| formula | system | functional | remark | decadic logarithm of the uptake rate ratio r(Pt(111))/r(SiO2) at 150 °C | decadic logarithm of the uptake rate ratio r(Pt(111))/r(SiO2) at 250 °C | decadic logarithm of the uptake rate ratio r(Pt(111))/r(SiO2) at 350 °C |
|---|---|---|---|---|---|---|
| pristine Pt(111) compared to a-SiO2 with a surface OH density of 4.1 per nm² | initial uptake of trichloro(cyclopentadienyl)hafnium with no inhibitor, gas-phase precursor at a pressure of 10 Pa | transition-state theory on rev-vdW-DF2//r2SCAN+rVV10 (no better than guessing on published processes) | this method missed its lab check on sticking probabilities; first steps on ideal surfaces, not a film's selectivity; one patch of a glass that a learned potential made; the slab has a lower form; this approach missed its lab check on selectivity; uptake on Pt(111) may be too high; uptake on SiO2 may be too low | 2.3 | 3.0 | 3.3 |